Simulation summary

According to r2SCAN, an O atom (bonded to 2 Ga and 1 Zn; 3.17 Å from the defect) at an O vacancy holding one H (charge -1; as H on metal; the missing O was bonded to 1 In and 2 Zn; nearest metals Zn at 1.9 Å, Zn at 2.3 Å, Zn at 2.9 Å, In at 2.9 Å and Zn at 3.3 Å) in non-crystalline In–Ga–Zn oxide with [In]:[Ga]:[Zn] = 1:1:2 (remark: not checked against measurements; a learned potential made the glass; it may ionize in a larger cell; metals trap two of the electrons, and in HSE06 such forms are almost never as stable as charge +1; includes a lasting rearrangement of the glass; without the cell's charged background, about 0.2 eV higher per unit of positive charge; with the core hole its sign may differ) has an initial-state O 1s binding-energy shift (relative to its element's mean in the defect-free film) of 0.23 eV and an initial-state O 1s binding-energy shift (relative to the same atom without the defect) of -0.03 eV.
According to r2SCAN, an O atom (bonded to 1 In, 1 Ga and 1 Zn; 2.80 Å from the defect) at interstitial H (charge -1; as H on metal; nearest metals In at 1.9 Å, In at 2.0 Å, Zn at 2.2 Å, Ga at 3.2 Å and Zn at 3.3 Å) in amorphous InGaZnO4 of low density (5.53 g/cm³) (remark: not checked against measurements; a learned potential made the glass; usually not the lowest form at this charge; without the cell's charged background, about 0.2 eV higher per unit of positive charge; with the core hole its sign may differ) has an initial-state O 1s binding-energy shift (relative to its element's mean in the defect-free film) of -0.38 eV and an initial-state O 1s binding-energy shift (relative to the same atom without the defect) of -0.34 eV.
According to r2SCAN, an O atom (bonded to 3 Zn; to 4 Zn without the defect; 2.55 Å from the defect) at an O vacancy (charge +2; the missing O was bonded to 4 Zn; nearest metals Zn at 1.9 Å, Zn at 2.4 Å, Zn at 2.7 Å, Zn at 2.8 Å and Ga at 3.1 Å) in amorphous gallium zinc oxide with an atomic Ga:Zn ratio of 1:5 (remark: not checked against measurements; a learned potential made the glass; includes a lasting rearrangement of the glass; without the cell's charged background, about 0.2 eV higher per unit of positive charge; with the core hole its sign may differ) has an initial-state O 1s binding-energy shift (relative to its element's mean in the defect-free film) of 0.62 eV and an initial-state O 1s binding-energy shift (relative to the same atom without the defect) of 0.00 eV.
At the r2SCAN level, an O atom (bonded to 4 Zn; 2.80 Å from the defect) at an O vacancy (charge 0; the missing O was bonded to 1 In and 3 Zn; nearest metals Zn at 1.7 Å, In at 1.9 Å, Zn at 2.1 Å, Zn at 2.4 Å and Zn at 3.2 Å) in amorphous In-Zn oxide (In:Zn = 1:3) (remark: not checked against measurements; a learned potential made the glass; it may ionize in a larger cell; with the core hole its sign may differ) shows an initial-state O 1s binding-energy shift (relative to its element's mean in the defect-free film) of -0.01 eV and an initial-state O 1s binding-energy shift (relative to the same atom without the defect) of 0.18 eV.
At the r2SCAN level, an O atom (bonded to 2 In, 1 Ga and 1 Zn; 2.99 Å from the defect) at interstitial H (charge +1; as a hydroxyl; nearest metals Ga at 2.5 Å, Zn at 2.6 Å, In at 2.7 Å, Zn at 2.8 Å and In at 3.0 Å) in amorphous In-Ga-Zn oxide (In:Ga:Zn = 2:1:1) (remark: not checked against measurements; a learned potential made the glass; includes a lasting rearrangement of the glass; without the cell's charged background, about 0.2 eV higher per unit of positive charge; with the core hole its sign may differ) shows an initial-state O 1s binding-energy shift (relative to its element's mean in the defect-free film) of 0.49 eV and an initial-state O 1s binding-energy shift (relative to the same atom without the defect) of 0.44 eV.
According to r2SCAN, an O atom (bonded to 1 In and 3 Zn; 3.73 Å from the defect) at interstitial H (charge +1; as a hydroxyl; nearest metals Zn at 2.3 Å, Zn at 2.4 Å, Zn at 2.4 Å, Zn at 2.5 Å and Zn at 2.9 Å) in amorphous indium zinc oxide with an atomic In:Zn ratio of 1:5 (remark: not checked against measurements; a learned potential made the glass; includes a lasting rearrangement of the glass; without the cell's charged background, about 0.2 eV higher per unit of positive charge; with the core hole its sign may differ) has an initial-state O 1s binding-energy shift (relative to its element's mean in the defect-free film) of -0.37 eV and an initial-state O 1s binding-energy shift (relative to the same atom without the defect) of -0.26 eV.
According to r2SCAN, an O atom (bonded to 2 Ga and 1 Zn; 3.98 Å from the defect) at interstitial H (charge +1; as a hydroxyl; nearest metals Zn at 2.3 Å, Ga at 2.4 Å, Ga at 2.7 Å, Zn at 2.8 Å and Zn at 3.2 Å) in non-crystalline In–Ga–Zn oxide with [In]:[Ga]:[Zn] = 1:1:4 (remark: not checked against measurements; a learned potential made the glass; includes a lasting rearrangement of the glass; without the cell's charged background, about 0.2 eV higher per unit of positive charge; with the core hole its sign may differ) has an initial-state O 1s binding-energy shift (relative to its element's mean in the defect-free film) of 0.22 eV and an initial-state O 1s binding-energy shift (relative to the same atom without the defect) of 0.27 eV.
According to r2SCAN, an O atom (bonded to 2 In and 1 Zn; to 3 In and 1 Zn without the defect; 2.69 Å from the defect) at an O vacancy (charge +2; the missing O was bonded to 1 In, 1 Ga and 2 Zn; nearest metals Ga at 1.9 Å, In at 2.4 Å, Zn at 2.4 Å, Zn at 2.9 Å and Zn at 3.0 Å) in non-crystalline In–Ga–Zn oxide with [In]:[Ga]:[Zn] = 3:1:2 (remark: not checked against measurements; a learned potential made the glass; includes a lasting rearrangement of the glass; without the cell's charged background, about 0.2 eV higher per unit of positive charge; with the core hole its sign may differ) has an initial-state O 1s binding-energy shift (relative to its element's mean in the defect-free film) of -0.16 eV and an initial-state O 1s binding-energy shift (relative to the same atom without the defect) of -0.11 eV.
According to r2SCAN, an O atom (of a hydroxyl; neighbours Ga at 1.89 Å (which has 4 O), Zn at 2.00 Å (4 O); H at 0.969 Å; 0.97 Å from the defect) at interstitial H (charge +1; as a hydroxyl; nearest metals Ga at 2.4 Å, Zn at 2.4 Å, Ga at 2.6 Å, In at 2.9 Å and Ga at 3.1 Å) in amorphous In-Ga-Zn oxide (In:Ga:Zn = 1:3:6) (remark: not checked against measurements; a learned potential made the glass; without the cell's charged background, about 0.2 eV higher per unit of positive charge; with the core hole its sign may differ) has an initial-state O 1s binding-energy shift (relative to its element's mean in the defect-free film) of 0.85 eV and an initial-state O 1s binding-energy shift (relative to the same atom without the defect) of 1.72 eV.
According to r2SCAN, an O atom (bonded to 2 In and 1 Ga; 3.39 Å from the defect) at an O vacancy holding two H (charge +2; as one H on metal and a hydroxyl; the missing O was bonded to 3 In and 1 Zn; nearest metals In at 2.0 Å, In at 2.5 Å, In at 2.6 Å, Zn at 2.6 Å and In at 3.6 Å) in non-crystalline In–Ga–Zn oxide with [In]:[Ga]:[Zn] = 5:1:3 (remark: not checked against measurements; a learned potential made the glass; without the cell's charged background, about 0.2 eV higher per unit of positive charge; with the core hole its sign may differ) has an initial-state O 1s binding-energy shift (relative to its element's mean in the defect-free film) of -0.26 eV and an initial-state O 1s binding-energy shift (relative to the same atom without the defect) of 0.32 eV.
According to r2SCAN, an O atom (bonded to 1 In and 3 Zn; 3.26 Å from the defect) at an O vacancy holding two H (charge 0; as two H on metals; the missing O was bonded to 2 In and 2 Zn; nearest metals Zn at 1.9 Å, In at 2.1 Å, In at 2.2 Å, Zn at 3.0 Å and Zn at 3.3 Å) in amorphous In-Zn oxide (In:Zn = 1:2) (remark: not checked against measurements; a learned potential made the glass; with the core hole its sign may differ) has an initial-state O 1s binding-energy shift (relative to its element's mean in the defect-free film) of 0.14 eV and an initial-state O 1s binding-energy shift (relative to the same atom without the defect) of 0.04 eV.